DFT results

When Ti3W4B8 in P42mc is calculated with r2SCAN meta-GGA, the heat of formation is -0.76 eV atom⁻¹.
We ran HSE06 hybrid DFT on NaFeO2 in P41212 and found that its heat of formation is -1.79 eV atom⁻¹. Measurements on Na2Fe2O4 (phase not stated) find a formation enthalpy of -1330.5 kJ/mol, or -1.7237 eV/atom (298 K).
We ran r2SCAN+rVV10 on bcc chromium metal (non-spin-polarized) and found that its theoretical E_g is 0.00 eV. In experiments on Cr (bcc, Im-3m), the band gap is 0 eV (a metal, no gap).
When the (1 1 0) surface plane of Be₂As₂O₇ in Cmmm is calculated with DFT (PBEsol), the E_surf is 0.43 J m⁻².